Calculated properties

the decomposition of surface-bound CF3CO to surface-bound CF2CO and fluorine adatom on Rh(100) was studied in harmonic transition-state theory on optB88-vdW//rev-vdW-DF2 (remark: the same calculation in rev-vdW-DF2 missed its lab check on barriers), where its log10 k_f(200 °C) in s⁻¹ equals 1.7, its log10 k_f(300 °C) in s⁻¹ equals 3.6, its log10 k_f(400 °C) in s⁻¹ equals 5.0 and its log10 of the reverse rate coefficient in s⁻¹ per surface site at 300 °C, for unit coverages of the reacting species equals 2.8.